Simulation summary

Q: What does DFT-PBEsol give for C3Hf2Mo2N [Pmmm]?
A: The elastic-constant Debye temperature TD is 593.9 K.

Task: estimate the DFT-PBEsol result for At3CsRb2 [P-3m1].
Answer: elastic-constant Debye temperature TD 84.15 K

Q: What does DFT-PBEsol give for C2N4NbTi5 [Amm2]?
A: The elastic-constant Debye temperature TD is 621.1 K.

Task: estimate the DFT-r2SCAN result for TaV4W [Cmmm].
Answer: elastic-constant Debye temperature TD 276.9 K